r2SCAN run on high-pressure Ama2 LiBH4 finished: relative mass loss Δm/m0 for the first H2 release step = 10.03 %
r2SCAN run on orthorhombic KLiBeH4 (Pnma, #62) finished: relative mass loss Δm/m0 for the first H2 release step = 1.71 %
r2SCAN run on orthorhombic SrCaH4 (Pnma, #62) finished: relative mass loss Δm/m0 for the first H2 release step = 2.30 %
r2SCAN run on NaGaH3 (P21/c) finished: relative mass loss Δm/m0 for the first H2 release step = 1.05 %
r2SCAN run on BaMg2RhH8 (P-3m1) finished: relative mass loss Δm/m0 for the first H2 release step = 0.11 %
r2SCAN run on tetragonal Mg2Ni2H5 (P4/mmm, #123) finished: relative mass loss Δm/m0 for the first H2 release step = 0.20 %
r2SCAN run on K2NiH5 (P4/mmm) finished: relative mass loss Δm/m0 for the first H2 release step = 2.13 %
r2SCAN run on orthorhombic Mg2RhH4 (Immm, #71) finished: relative mass loss Δm/m0 for the first H2 release step = 1.30 %
r2SCAN run on NaNi4H8 (I-4m2) finished: relative mass loss Δm/m0 for the first H2 release step = 0.38 %